Q: What does Meep, on r2SCAN give for Mo3O8 (space group Cmmm, No. 65) (gap: HSE06, wavelength: 285, period: 100, width: 30, height: 150)?
A: The wire-grid polarizer extinction ratio at 285 nm is 33.1 dB and the wire-grid polarizer transmittance at 285 nm is 52 %.